First-principles data

a-Te0.63Si0.29Ga0.08
functional: r2SCAN meta-GGA
remark: a learned potential made the glass
static dielectric constant: 10.599

amorphous Al53Y24Hf23 oxide
functional: r²SCAN+rVV10
remark: a learned potential made the glass
optical relative permittivity ε_opt: 3.47
static dielectric constant: 13.3